* Hf<sub>5</sub>TaC<sub>2</sub> (P3m1), N<sub>C</sub> (next to 3 Hf and 3 Ta), 12.5% N: DFT (PBEsol) DOS near E<sub>F</sub> (about ±0.4 eV) 0.780 states/eV per atom
* Pd<sub>2</sub>Au<sub>7</sub>CuSn<sub>6</sub> (Pm), Ag<sub>Au</sub> (site 5 of 7), 7.14% Ag: DFT (r2SCAN) (remark: doubtful: the cells may differ in a second way, such as a distortion that only some of them made, so their differences needn't come from the stated change) DOS near E<sub>F</sub> (about ±0.4 eV) 0.327 states/eV per atom
* TaW<sub>3</sub>Mo (Fmm2): r2SCAN+SOC DOS near E<sub>F</sub> (about ±0.4 eV) 0.421 states/eV per atom
* Sr<sub>6</sub>LiMgIn<sub>4</sub> (C2/m): hybrid DFT (HSE06) DOS near E<sub>F</sub> (about ±0.4 eV) 0.603 states/eV per atom, mixing energy relative to Sr<sub>3</sub>MgIn<sub>2</sub> and Sr<sub>3</sub>LiIn<sub>2</sub> in the Cmmm structure -0.753 meV per atom
* Sn<sub>2</sub>Pt<sub>3</sub>S<sub>2</sub>Se<sub>8</sub> (P3m1), neutral Se<sub>i</sub>, 45-atom cell: HSE12 (remark: doubtful: the average over energy may be far from the value at the Fermi level itself, and can even change the other way) DOS near E<sub>F</sub> (about ±0.4 eV) 0.042 states/eV per atom
* BaCaNi<sub>2</sub>Si<sub>2</sub> (P4mm), Au<sub>Ni</sub>, 1 in 8: rev-vdW-DF2 DOS near E<sub>F</sub> (about ±0.4 eV) 0.689 states/eV per atom
* La<sub>2</sub>Pt<sub>4</sub>Ga<sub>3</sub>Si (C222), neutral Vac<sub>Ga</sub> (5-fold site), 30-atom cell: DFT (r2SCAN) DOS near E<sub>F</sub> (about ±0.4 eV) 0.483 states/eV per atom
* Pt<sub>2</sub>BiSb (P-6m2): AM05 DOS near E<sub>F</sub> (about ±0.4 eV) 0.501 states/eV per atom